Calculations on Cu5Ni3 (P2/m) (biaxially strained by -1.5% in the (010) plane) with revPBE yield an average volume per atom of 12 Å³/atom. With DFT-PBE, we obtain for Ta2CrC3 (Immm) (+1% biaxial strain in the (001) plane) a net magnetization of 0.4 Bohr magnetons per atom. Calculations on InNa7O4 (Cmmm) with SevenNet-l3i5 (machine-learned potential) (remark: without LO-TO splitting) yield a highest Γ-point phonon frequency of 329 cm⁻¹. Calculations on BiNaSe2 (P4/mmm) with DFT-PBEsol yield an average volume per atom of 25 Å³/atom. Calculations on Li6CS (P-6m2) with DFT-PBE yield a B0 of 38 GPa. With DFT-HSE06, we obtain for Bi3Sb5 (R3m) a theoretical energy gap of 0.0 eV. Calculations on Hf2IPSi2 (P4mm) (+1% [001] uniaxial strain) with DFT-PBEsol yield a mean lateral strain ε_lat of -0.162 %. With DFT-PBEsol, we obtain for BiPtY (F-43m) a lowest ω_opt(Γ) (< 0 if imaginary) of 116.8 cm⁻¹.